Lu2Pb2O7 [Fd-3m, No. 227], at the lattice parameters of Lu2Sn2O7; DFT (r2SCAN); mean distance to the nearest neighbour: 2.140 Å; mean distance from the Pb site to its 6 nearest neighbours: 2.107 Å
Ag2PbGeCl6 [R3, No. 146]; DFT (PBEsol); static permittivity: 24.9